At the r2SCAN + a Boltzmann size-effect model level, YCo₂B₂ (I4/mmm) (single-crystalline, (101) top surface, in-plane current with I ⟂ [010], specularity parameter p = 0 at all surfaces) (remark: not checked against measurements; its bulk resistivity comes from a calculation that missed its lab check) shows a resistivity at 295 K for a film thickness of 5 nm of 20.8 μΩ cm, a resistivity at 295 K for a film thickness of 10 nm of 15.4 μΩ cm and a resistivity at 295 K for a film thickness of 20 nm of 12.6 μΩ cm.
At the harmonic transition-state theory on RPBE//rev-vdW-DF2 level, bond scission in SiClN(CH₃)₂* yielding SiN(CH₃)₂* + Cl* on hexagonal MoSi₂(101̄1) terminated by Si atoms shows a log10(kf/s⁻¹) at 200 °C of 9.2, a log10(kf/s⁻¹) at 300 °C of 10.0, a log10(kf/s⁻¹) at 400 °C of 10.5 and a log10 of the reverse rate constant in s⁻¹ at 300 °C, per site at unit coverages of 5.0.